{"formula": "Al₀.₆₇Sc₀.₃₃N in the flat-layer P6_3/mmc-type hexagonal structure (planarity imposed), 16.7% of cation sites occupied by Y", "case": "relaxed lattice parameters and positions (zero stress), one Al₂₄Sc₁₆Y₈N₄₈ SQS, no configurational averaging", "xc": "DFT-r2SCAN", "remark": "not checked against measurements", "total energy relative to the wurtzite structure [meV per formula unit]": 97.7}
{"formula": "the reaction CH2CCH2* + O* → CH2CCH* + OH* on Ir(111)", "xc": "rev-vdW-DF2", "remark": "not checked against measurements", "reaction energy with each species adsorbed separately [eV]": 0.09}
{"formula": "gas-phase reaction BiBr3 + NH3 → BiBr2(NH2) + HBr", "xc": "ωB97M(2)//PBE0-D3(BJ)", "remark": "not checked against measurements", "reaction enthalpy ΔHr at T = 298 K [kJ/mol]": 100.5}
{"formula": "monoclinic ZrHfO₄", "sg": "Pc, #7", "case": "Y-for-Hf substitution, polar orthorhombic phase, Hf and Zr in alternate (001) planes, charge -1, atom: Zr with 7 O at 2.04 to 2.31 Å, 3.7 Å from the defect", "xc": "r²SCAN ΔSCF", "remark": "such values missed their lab check, which had only other elements", "Zr 3d core-level shift (CLS) referenced to the ideal bulk crystal [eV]": -0.25, "initial-state term of ΔEB(Zr 3d) (defective minus perfect crystal) [eV]": -0.26, "final-state contribution to the Zr 3d core-level shift relative to the perfect crystal [eV]": 0.01}
{"formula": "thermal ALD of Mo on Mo(110) from MoOCl3, then HI, then H2", "case": "doses: 10 Pa for 2 s then 100 Pa for 10 s then 100 Pa for 10 s, with 5 s purges", "xc": "a mean-field microkinetic model on RPBE//rev-vdW-DF2 (worse than guessing on published processes)", "remark": "this model missed its lab check; saturation is unsure, as dense layers rebuild the surface; self-limited growth", "net Mo gain per ALD cycle at a substrate temperature of 200 °C [atoms/nm²]": 0.30, "net Mo gain per ALD cycle at a substrate temperature of 300 °C [atoms/nm²]": 0.20}
{"formula": "gas-phase dissociative electron attachment e⁻ + GeHMeCl2 → GeHCl2⁻ + CH3", "xc": "B2GP-PLYP-D3(BJ)//ωB97X-D3(BJ)", "remark": "not checked against measurements", "thermodynamic energy threshold E_thr at 0 K [eV]": 0.38}
{"formula": "monoclinic Ru₂La₅", "sg": "C2/c, #15", "case": "r2SCAN-relaxed structure, b < c < a", "xc": "LAK + Boltzmann transport with a constant mean free path", "remark": "not checked against measurements", "orbital magnetoresistance with the field perpendicular to the current (three-axis average, field × mean free path = 100 T nm) [%]": 6.2, "orbital magnetoresistance with the field perpendicular to the current (three-axis average, field × mean free path = 1000 T nm) [%]": 120, "longitudinal orbital MR ratio [ρ(B) − ρ(0)]/ρ(0) at Bℓ = 100 T nm, three-axis mean [%]": 3.3, "longitudinal orbital MR ratio [ρ(B) − ρ(0)]/ρ(0) at Bℓ = 1000 T nm, three-axis mean [%]": 45}
{"formula": "gas-phase dissociative electron attachment e⁻ + ZnEt(NiPr2) → ZnEt⁻ + NiPr2", "xc": "r²SCAN-D4//ωB97X-D3(BJ)", "remark": "not checked against measurements", "thermodynamic energy threshold E_thr at 0 K [eV]": 2.18}
{"formula": "tetragonal InCuPt₂", "sg": "P4/mmm, #123", "xc": "DFT-PBEsol", "remark": "not checked against measurements", "square of the intraband plasma energy along the a axis [eV²]": 19.9, "square of the intraband plasma energy along the c axis [eV²]": 36.2}
{"formula": "dissociation of adsorbed H₂ into 2 adsorbed H atoms on Rh(111) at an EtCp coverage of 2.5 nm⁻²", "case": "simulation cell of 1.57 nm² in the surface plane", "xc": "r²SCAN+rVV10//rev-vdW-DF2", "remark": "the same calculation in rev-vdW-DF2 missed its lab check on clean surfaces' barriers; the slab's lower magnetic state isn't used; the top lies below the separated reactants or products", "reverse reaction barrier with respect to separately adsorbed products [eV]": 0.83, "transition-state energy relative to the gas-phase reactant [eV]": -0.22}
{"formula": "non-crystalline In–Ga–Zn oxide with [In]:[Ga]:[Zn] = 1:2:1", "case": "In atom (bonded to 5 O at 2.06 to 2.16 Å), melt-quench model no. 2, without defects", "xc": "HSE06 on r²SCAN geometries", "remark": "such values missed their lab check, which had only other elements; a learned potential made the glass", "¹¹⁵In NMR quadrupolar coupling parameter C_Q [MHz]": 161}
{"formula": "a-SiO₂ slab with 4.1 surface OH per nm²", "case": "reaction [C6H4N3]* + HfCl4 → Cl* + [C6H4N3]HfCl3 at a full inhibitor layer of benzotriazole (bound by benzotriazole + OH* → C6H4N3* + H2O; 2.1 per nm²), lateral cell area: 1.45 nm²", "xc": "r²SCAN+rVV10", "remark": "not checked against measurements; one patch of a glass that a learned potential made; the slab has a lower form", "reaction energy to the adsorbed products, relative to the separated reactants [eV]": -0.22, "net reaction energy with reactants and products at infinite separation [eV]": 0.57}
{"formula": "isolated neutral Co–Rh atom pair", "case": "different orbitals for different spins, lowest state found", "xc": "scalar-relativistic r²SCAN", "excess of α over β electrons at an interatomic distance of 0.7 Å": 2, "excess of α over β electrons at an interatomic distance of 0.8 Å": 2, "excess of α over β electrons at an interatomic distance of 0.9 Å": 2, "excess of α over β electrons at an interatomic distance of 1.3 Å": 2, "excess of α over β electrons at an interatomic distance of 1.4 Å": 2, "excess of α over β electrons at an interatomic distance of 1.5 Å": 2}
{"formula": "splitting of surface-bound SiH₃CH₃ into adsorbed SiH₂CH₃ and one hydrogen adatom on the silicon-terminated (112) face of tetragonal MoSi₂ precovered with 14.5 fluorine atoms per square nanometer", "case": "simulation cell of 1.24 nm² in the surface plane", "xc": "harmonic transition-state theory on RPBE//rev-vdW-DF2", "remark": "the surface itself rearranges; the layer has a lower arrangement that the search missed; the layer rearranges into a higher form than its reference, and a lower one may exist; may include a further rebuilding of the surface", "lg(k_rev/s⁻¹) at 300 °C, site-normalised, unit coverages": 7.3}
{"formula": "Ga-site Bi in free-standing GaS single layer", "xc": "r²SCAN+rVV10 with spin–orbit coupling", "remark": "such values missed their lab check", "E(+2/+1) - E_VBM [eV]": -0.14, "E_CBM - E(+2/+1) [eV]": 2.95, "Fermi-level position of the +2/+1 charge-state transition, with the vacuum level as zero [eV]": -6.63, "E(+1/0) - E_VBM [eV]": 0.48, "E_CBM - E(+1/0) [eV]": 2.32, "Fermi-level position of the +1/0 charge-state transition, with the vacuum level as zero [eV]": -6.01}
{"formula": "hexafluorobutadiene adsorbed on TiN(111), with a full layer of O in the places of the next N, and H on one O in three", "case": "coverage 1.08 per nm², intact", "xc": "r²SCAN+rVV10", "remark": "an idealized termination; at best metastable, as a reacted form is lower in r2SCAN+rVV10", "slab deformation energy [eV]": 0.01, "E_def(adsorbate) [eV]": 0.07, "interaction term of the adsorption energy, with adsorbate and surface in their deformed geometries [eV]": -0.79, "nonlocal dispersion contribution to the adsorption energy [eV]": -0.44}